Calculations on monoclinic iron phosphate [Pc] with r2SCAN+U shifted to the HSE06 gap yield a n$_∞$ of 1.64, a clamped-ion dielectric permittivity ε(∞) of 2.70, a refractive index at a wavelength of 589 nm of 1.68, a birefringence in the long-wavelength limit of 0.021, a birefringence value (Δn) at λ = 589 nm of 0.025 and a constringence of 22. When FePO4 (phase not stated) is measured, the refractive index is 1.75 (at 589 nm, middle principal value). Calculations on monoclinic Na$_3$CrCO$_7$P [P2$_1$/m] with r2SCAN+U shifted to the HSE06 gap yield a n$_∞$ of 1.59, a clamped-ion dielectric permittivity ε(∞) of 2.52, a refractive index at a wavelength of 589 nm of 1.60, a birefringence in the long-wavelength limit of 0.071, a birefringence value (Δn) at λ = 589 nm of 0.075 and a constringence of 58.